When monoclinic CsK<sub>2</sub>Au<sub>3</sub>Br<sub>6</sub> (space group C2/m) is calculated with HSE06, the atomic volume is 49.7 Å³/atom.

We ran vdW-DF2 on trigonal HfMoS<sub>3</sub>Te (space group P3m1) and found that its density of electronic states g(E) within roughly 0.2 eV on either side of the Fermi level is 0.298 states/eV per atom.

We ran GAM on orthorhombic Zn<sub>4</sub>Al (space group Cmmm) (remark: doubtful: it relaxed to a cell whose proportions differ from the given one's by over 8%) and found that its atomic volume is 17.5 Å³/atom.

We ran HSE06+D3 on orthorhombic monobromosilane (space group Cmc2<sub>1</sub>) (pressurized to 4 GPa) (remark: doubtful: two programs disagree under rVV10) and found that its lattice parameter c is 8.044 angstrom.

When rhombohedral Cd<sub>2</sub>Fe<sub>3</sub>Si (space group R-3m) (under biaxial strain of +2.4% in the (0001) plane, other dimensions fixed) is calculated with r²SCAN, the mean nearest-neighbour distance is 2.564 angstrom, the smallest first-neighbour distance of iron is 2.440 angstrom and the longest Fe bond length in the first coordination shell is 3.003 angstrom.

We ran r²SCAN on orthorhombic HfScCoNi (space group Amm2) and found that its atomic volume is 15.8 Å³/atom.

We ran HSE12s on trigonal Ti<sub>6</sub>Ga<sub>2</sub>N (space group P-3m1) and found that its theoretical VBM–CBM gap is 0.00 eV.

When trigonal MgYCu<sub>2</sub>Si<sub>2</sub> (space group P-3m1) (constrained to the MgYPt<sub>2</sub>Si<sub>2</sub> lattice) is calculated with r²SCAN, the resistivity ρ at 300 K is 26.9 μΩ·cm.

When monoclinic Cu<sub>2</sub>ZnSiS<sub>2</sub>Te<sub>2</sub> (space group C2) ((001)-plane biaxial strain: -0.75%) is calculated with PBEsol, the atomic volume is 21.2 Å³/atom.

We ran PET-MAD-S 1.6 (machine-learned potential) on hexagonal Ti<sub>4</sub>ZnInN<sub>2</sub> (space group P-6m2) (-2% uniaxial deformation along [1-100]) (remark: without LO-TO splitting) and found that its highest Γ-point phonon frequency is 605 cm^-1.

We ran LDA on tetragonal Sr<sub>3</sub>AsClBr<sub>2</sub> (space group P4/mmm) and found that its harmonic mean of the directional hole effective masses is 0.314 m0, its Voigt–Reuss–Hill shear modulus is 22.70 GPa, its polycrystalline Young's modulus (Hill) is 56.75 GPa, its C11 is 96.03 GPa and its C12 is 10.08 GPa.

We ran r²SCAN on monoclinic ordered Ga<sub>2</sub>Se<sub>0.5</sub>S<sub>1.5</sub>Te (space group Cm) and found that its one-third of the trace of the high-frequency dielectric tensor is 5.961 and its n<sub>∞</sub> (orientational average) is 2.442.

We ran rMS-RPBEl on rhombohedral Sr<sub>2</sub>Zn<sub>3</sub>Ge (space group R-3m) and found that its density of electronic states g(E) within roughly 0.2 eV on either side of the Fermi level is 0.495 states/eV per atom.

We ran r²SCAN on cubic strontium nickelate (space group Pm-3m) and found that its theoretical VBM–CBM gap is 0.00 eV.

We ran HSE03 on monoclinic Mg<sub>2</sub>OsRuO<sub>8</sub> (space group P2) (remark: doubtful) and found that its theoretical VBM–CBM gap is 0.54 eV.

When trigonal Hg<sub>4</sub>Zn<sub>2</sub>S<sub>3</sub>Se<sub>3</sub> (space group P3m1) ((0001)-plane biaxial strain: -1.5%) is calculated with PBEsol (remark: without LO-TO splitting), the highest Γ-point phonon frequency is 320 cm^-1.